Simulation summary

TaMoN2 in P4/mmm, tetragonal; PET-OMat-S (machine-learned potential); shear modulus (Hill average) 83.52 GPa; Young's modulus (Hill average) 230.8 GPa; elastic constant C11 428.1 GPa; elastic constant C12 362.1 GPa; elastic constant C13 183.7 GPa; elastic constant C33 614.9 GPa
cubic perovskite AlBiO3 in Pm-3m, cubic; PBE; shear modulus (Hill average) 115.5 GPa; Young's modulus (Hill average) 287.7 GPa; elastic constant C11 310.0 GPa; elastic constant C12 128.1 GPa; elastic constant C44 135.4 GPa
SiGe5P8 in Cc, monoclinic; PET-OMat-S+D3(BJ) (machine-learned potential); shear modulus (Hill average) 26.93 GPa; Young's modulus (Hill average) 67.97 GPa
BSbO4 in I41/amd, tetragonal; SevenNet-l3i5 (machine-learned potential); shear modulus (Hill average) 115.6 GPa; Young's modulus (Hill average) 286.3 GPa; elastic constant C11 339.7 GPa; elastic constant C12 -6.40 GPa; elastic constant C13 138.4 GPa; elastic constant C33 575.0 GPa
YCu2GaO4 in P-3m1, trigonal, with the lattice vectors of ScCu2GaO4; MACE-MPA-0 (machine-learned potential); shear modulus (Hill average) 24.18 GPa; Young's modulus (Hill average) 69.37 GPa; elastic constant C11 204.6 GPa; elastic constant C12 124.5 GPa; elastic constant C13 149.1 GPa; elastic constant C33 442.2 GPa
Zn2SeTe in R3m; Stillinger-Weber (force field); shear modulus (Hill average) 32.72 GPa; Young's modulus (Hill average) 86.14 GPa; elastic constant C11 133.8 GPa; elastic constant C12 61.88 GPa; elastic constant C13 49.17 GPa; elastic constant C33 118.8 GPa
La2PtZnGe2 in P-6m2, hexagonal; PET-OMAD-S (machine-learned potential); shear modulus (Hill average) 40.60 GPa; Young's modulus (Hill average) 104.3 GPa; elastic constant C11 167.9 GPa; elastic constant C12 73.79 GPa; elastic constant C13 50.55 GPa; elastic constant C33 88.84 GPa
wurtzite mercuric sulfide in P63mc, hexagonal, with the lattice vectors of CdS; PET-OMAD-S (machine-learned potential); shear modulus (Hill average) 11.73 GPa; Young's modulus (Hill average) 33.19 GPa; elastic constant C11 82.78 GPa; elastic constant C12 63.20 GPa; elastic constant C13 49.84 GPa; elastic constant C33 94.10 GPa